Formula & Space group & System & Method & Remark & E_surf [J m⁻²] \\
\hline
ferroelectric NaNO2 & - & (010)-oriented surface, 8.1 Å thick film & LAK & doubtful: it includes the strain energy of another functional's geometry & 0.52 \\
In4NP2As & R3m, no. 160 & (11-20)-oriented surface, 10.1 Å thick film & DFT (PBEsol) & - & 0.45 \\